Computed values

1. InGaPAs (Pmm2): LDA (remark: without LO-TO splitting) maximum zone-center phonon frequency (no LO-TO splitting) 334 1/cm
2. Li<sub>2</sub>GeS<sub>3</sub> (Cmc2<sub>1</sub>): MACE-MPA-0+D3(BJ) (machine-learned potential) (remark: without LO-TO splitting) maximum zone-center phonon frequency (no LO-TO splitting) 418 1/cm